Computed values

With r²SCAN, we obtain for GaLiSiF₆ [P312, no. 149] an electron mass (in the ab plane) of 0.97 m_e and an electron mass (along c) of 1.6 m_e.
With r²SCAN, we obtain for Hf₈N₅ [P4̄m2, no. 115] a bulk modulus of 213 GPa.
Calculations on AuPt₂Rh [P4/mmm, no. 123] with r²SCAN yield a mean Bader charge (Rh) of 0.28 e, a mean Bader charge (Pt) of -0.15 e and a mean Bader charge (Au) of 0.01 e.
With r²SCAN, we obtain for Ta3Rh4Cu [Pmma] a mean interband ε2 from 800 to 2500 nm of 57.
Calculations on Ca3Cu2Ga9 [Immm] with r²SCAN yield a formation energy of -0.4 eV per atom.
Calculations on BiNaKRb [P6₃mc, no. 186] with r2SCAN+rVV10 yield a mean Bader charge (Rb) of 0.66 e, a mean Bader charge (K) of 0.71 e, a mean Bader charge (Na) of 0.74 e and a mean Bader charge (Bi) of -2.11 e.
Calculations on IrInBa₂O₆ [C2/m, no. 12] with r2SCAN shifted to the HSE06 gap yield a refractive index at long wavelengths of 2.81, an electronic permittivity of 7.90, a refractive index at 589 nm of 1.55, a birefringence at long wavelengths of 0.433, a birefringence at 589 nm of 0.585 and an onset of direct absorption at 1 per μm of 1.23 eV.
With r2SCAN+rVV10, we obtain for MgY₂Te₃ [R3̄c, no. 167] a nearest neighbours (Y–Te) of 3.06 Å and a nearest neighbours (Mg–Te) of 3.08 Å.
Calculations on Ga₄Ir₂ScY [Amm2, no. 38] with r²SCAN yield an elastic constant (C11) of 130 GPa, an elastic constant (C12) of 121 GPa, an elastic constant (C13) of 79.7 GPa, an elastic constant (C22) of 217 GPa, an elastic constant (C23) of 92.4 GPa and an elastic constant (C33) of 189 GPa.
Calculations on SmNaP₂S₆ [P2₁/c, no. 14] with r²SCAN (remark: 4f levels left out) yield a theoretical least direct gap of 3.23 eV.
With r²SCAN, we obtain for InMgBa₂ [Cmcm, no. 63] a states at the Fermi level per eV per atom of its element (Ba 5d) of 0.75, a states at the Fermi level per eV per atom of its element (In 5s) of 0.023 and a states at the Fermi level per eV per atom of its element (In 5p) of 0.46.
Calculations on Ga₂ZnMg₈ [Immm, no. 71] with r²SCAN yield a states at the Fermi level of 0.31 per eV per atom.